## surface step RuCl₂* + H* → RuCl* + HCl* on the Al/Ru-terminated (110) face of RuAl
rev-vdW-DF2 results
remark: this method puts whole depositions too far uphill
reaction energy with each species adsorbed separately: 1.39 eV

## GaAs(110) fully covered by OH on the top Ga sites and H on the top As sites, one per site, reaction O-H* + Ti(NMe2)4 → O-Ti(NMe2)3* + HNMe2 (first ligand exchange), 1.35 nm² cell
r2SCAN+rVV10 results
Ti-O bond length of the newly formed bond in the product: 1.82 Å